Simulation summary

formula & space group & case & method & remark & result \\
\hline
Cs2Li2TiO4 & P-1, triclinic & neutral missing O atom (site 2 of 4), 36-atom supercell, referenced to the pure elements & DFT-HSE06 & doubtful: it includes the strain energy of another functional's geometry & formation energy 5.8 eV \\
B19 MoRh & - & - & SevenNet-l3i5 (machine-learned potential) & - & formation energy -0.2 eV per atom \\
SrNi2Ge & R-3m, rhombohedral & - & DFT-PBEsol & - & formation energy -0.4 eV per atom \\
FeRh2Al3 & P4/mmm, tetragonal & (110) surface plane, 6.2 Å thick film & DFT-r2SCAN & - & density of states within about 0.2 eV of the Fermi level 0.503 states/eV per atom; spin polarisation near the Fermi level -30.83 %; largest spin moment on one atom 2.625 μB \\